Calculated properties

According to r2SCAN+rVV10, a-Si₇₀N₃₀ (at.%, 2.268 g/cc) (remark: a learned potential made the glass; this method failed its lab check; its conductivities tend to be low) has a κAF at 100 K of 0.387 W/m-K, a κAF at 150 K of 0.541 W/m-K, a κAF at 200 K of 0.636 W/m-K, a κAF at 250 K of 0.695 W/m-K, a κAF at 400 K of 0.780 W/m-K and a κAF at 500 K of 0.805 W/m-K.